[r2SCAN] NiPdSi (P4/nmm): ΔE_rxn for releasing Ni(s) = 0.87 eV per Ni atom
[r2SCAN] CuAl (Pnma): calculated electronic band gap = 0.00 eV; vs lab value: CuAl (C2/m): band gap 0 eV (metallic, no gap)
[r2SCANh] BaIn2O4 (P63/mmc): magnetic moment per atom = 0.00 μ_B/atom
[r2SCAN] MgFeCu2 (I-4m2): calculated density = 6.46 g/cc, formation energy ΔEcp relative to the most competing phases = 306 meV per atom, crystal binding energy relative to isolated atoms = 3.33 eV atom⁻¹, electronic density of states at the Fermi level N(EF) = 0.34 per eV per atom
[PBEsol+DMFT at 600 K with a fixed double counting, paramagnetic] Co3NiCu6 (R3m): energy gap from paramagnetic DMFT = 0.0 eV, mass enhancement m*/m from DFT+DMFT = 2.20, linear specific-heat coefficient γ (DMFT, per f.u.) = 70.2 mJ/(mol K²), largest unscreened (instantaneous) local moment along one axis within DMFT = 1.66 μ_B, largest long-lived local moment of the paramagnet along a single axis from dynamical mean-field theory = 0.90 μ_B
[r2SCAN+U] Ni2WO6 (P2/c): calculated density = 5.58 g/cc, formation energy ΔEcp relative to the most competing phases = 93 meV per atom
[rev-vdW-DF2] AcInTeSe (I-4m2): magnetic moment per atom = 0.00 μ_B/atom
[r2SCAN] CrTaN2 (R-3m): enthalpy of formation = -0.87 eV atom⁻¹
[G0W0 with spin-orbit coupling] Bi2CdS4 (C2/m): calculated electronic band gap = 1.57 eV
[r2SCAN] α-BaCu2S2: magnetic moment per atom = 0.00 μ_B/atom
[derived from VASP (r2SCAN) and from the RPA on formation and cohesion (on r2SCAN's orbitals)] CdSiN2 (I-42d): unsigned error in the DFT E_form relative to RPA = 0.06 eV atom⁻¹
[r2SCAN+U] Ac4NiMn3O12 (P4/mnc): calculated density = 8.89 g/cc, formation energy ΔEcp relative to the most competing phases = 1 meV per atom, electronic density of states at the Fermi level N(EF) = 0.07 per eV per atom
[r2SCAN] KCo3Ru4O12 (Im-3): shear modulus = 88 GPa, elastic modulus = 233 GPa
[r2SCAN] MgPtSn2 (Cmce): calculated density = 8.58 g/cc, formation energy ΔEcp relative to the most competing phases = 102 meV per atom, crystal binding energy relative to isolated atoms = 3.92 eV atom⁻¹, electronic density of states at the Fermi level N(EF) = 0.29 per eV per atom
[r2SCAN] Cs2TlGeTe4(001) (C2): E_vac − E_VBM = 3.98 eV
[r2SCAN] MnCo2B2 (Cmmm): atomic volume = 9.2 Å³ per atom
[r2SCAN+rVV10] AuScTe3 (P1): enthalpy of formation = -0.69 eV atom⁻¹
[r2SCAN] Cr2SiO4 (chromous orthosilicate) (Fddd): magnetic moment per atom = 0.00 μ_B/atom
[G0W0@HSE06] Sc2GeSe4 (Fd-3m): lowest direct HSE06+G0W0 bandgap = 1.51 eV, smallest vertical gap relative to the band gap Eg, both from HSE06-based G₀W₀ = 0.05 eV
[HSE06] LiCdZnInTe4 (I-4): calculated electronic band gap = 2.05 eV
[r2SCAN+U] NaBaCr2F9 (P21/c) (remark: the magnetic order is undecided): largest site-resolved magnetic moment = 2.37 μ_B, magnetisation μ0M = 0.00 T, min(E_non-FM) − EFM = -1 meV per magnetic atom
[r2SCAN with spin-orbit coupling in second variation] FeCo3 (P4/mmm): r2SCAN orbital moment on the atom with the largest magnetic moment = 0.047 μ_B
[r2SCAN+rVV10] BiGa2O5 (C2/c): enthalpy of formation = -1.72 eV atom⁻¹
[r2SCAN+U] Mn2FeWO6 (P1): calculated density = 6.49 g/cc